Calculated properties

## MnZrS$_4$ (space group P2/m, no. 10)
r2SCAN+rVV10 results
shortest Mn–S bond length: 2.38 Å
shortest Zr–S bond length: 2.54 Å